In2Ga2As3Sb (space group #156), +1% biaxial strain parallel to (0001) by PET-OMat-S (machine-learned potential) => lowest q = 0 optical phonon frequency ν_opt (minus sign if imaginary) 31.18 cm-1
KMg4As3 (potassium magnesium arsenide) (space group #123) by r2SCAN => V/N 25.4 Å3/atom
sodium lanthanum titanate (space group #146) by PBEsol => Debye characteristic temperature from elastic data 401.5 K
BaFe2PAs (space group #107), uniaxial [100] strain of +0.75% by r²SCAN+rVV10 => V/N 18.4 Å3/atom
PdTeO3 (space group #11) by r²SCAN+rVV10 => theoretical electronic band gap 0.77 eV
Ba3HfZrTiO9 (space group P3m1) by MACE-MPA-0 (machine-learned potential) => V/N 14.4 Å3/atom
L12-ordered Ni3Co, +1.6% biaxial strain parallel to (001) by HSE06 (remark: doubtful: the cells may be in different spin or electronic states, so their differences needn't come from the stated change) => lowest q = 0 optical phonon frequency ν_opt (minus sign if imaginary) 200.5 cm-1
CoPt2NiAl4 intermetallic (space group #65) by PBEsol => formation energy -0.78 eV per atom
AlIn3PAsSb2 (space group Cm) by HSE06 => ΔE_mix vs. Cm In4PAsSb2 and Cm Al4PAsSb2 28.22 meV per atom
Cd2SeTe (space group I-42d) by PBEsol => V/N 31.0 Å3/atom
CaMgGe (calcium magnesium germanide) (space group #129) by PET-MAD-S 1.6 (machine-learned potential) => formation energy -0.65 eV per atom
AlBP2 (space group #160), under 4 GPa by mBEEF => V/N 15.3 Å3/atom